DFT results

formula	space group	system	functional	remark	E_f [eV/atom]	experiment
YInAl2O6	P-3m1, no. 164	-	DFT-PBEsol	-	-2.86	-
double perovskite cesium silver indium bromide	Fm-3m, no. 225	-	DFT-PBE	-	-1.25	-
CsSmMnSe4	P2_12_12_1, no. 19	-	DFT-PBE	-	-1.39	-
Mn3Fe3Ge2	R-3m	-	SevenNet-l3i5 (machine-learned potential)	-	-0.15	-
YTi2Co3Si3	Amm2, no. 38	-	DFT-PBE	-	-0.68	-
Sn2SSe3	-	free-standing 2D crystal	DFT-PBEsol	doubtful: it includes the strain energy of another functional's geometry	-0.36	-
HfSi6C7	R3m, no. 160	-	DFT-PBEsol	doubtful: it includes the strain energy of another functional's geometry	-0.16	-
SiGe3	P-4m2, no. 115	-	PET-OMat-S (machine-learned potential)	-	0.02	-
TiFe2Co	Amm2	-	DFT-PBE	-	-0.14	-
rock-salt germanium selenide	-	-	PET-OMat-S (machine-learned potential)	doubtful: it includes the strain energy of another functional's geometry	-0.20	GeSe (Pnma): formation enthalpy = -50.3 kJ/mol (298.15 K, fluorine combustion calorimetry)
germanium monoxide	Cmc2_1, no. 36	-	rev-vdW-DF2	-	-1.16	GeO (phase not stated): formation enthalpy = -262 kJ/mol (298 K)
KNa2AuO2	I4mm, no. 107	-	DFT-PBEsol	-	-1.09	-
Fe5Co3Pt2	P4/mmm	-	DFT-PBE	doubtful: it includes the strain energy of another functional's geometry	-0.03	-
HfSnSe4	Cmmm	-	DFT (r2SCAN)	-	-0.81	-
RuCo3Cu2	Pmmm, no. 47	-	MS2	doubtful: it includes the strain energy of another functional's geometry	0.17	-
Ga6N5P	P3m1, no. 156	-	PET-MAD-S 1.6 (machine-learned potential)	-	-0.51	-
InScO3	R-3c, no. 167	-	DFT-PBEsol	-	-2.51	-
antiperovskite Mn3AlN	Pm-3m	-	DFT-PBEsol	doubtful	-0.43	-
fluorite TiO2	Fm-3m	-	DFT-PBE	-	-2.73	TiO2 (rutile, P42/mnm): formation enthalpy = -945 kJ/mol (298.15 K)
TaSiC2	P3m1, no. 156	-	MACE-MPA-0 (machine-learned potential)	-	-0.03	-
Al4As3Sb	Cm	-	DFT-PBEsol	-	-0.33	-
Na3LiI4	R-3m, no. 166	-	DFT-PBE	-	-1.35	-
scandium aluminate	I4/mcm, no. 140	-	MS2	doubtful: it includes the strain energy of another functional's geometry	-3.32	-
SnCuO2	P4mm, no. 99	-	PBE+D3(BJ)	-	-0.82	-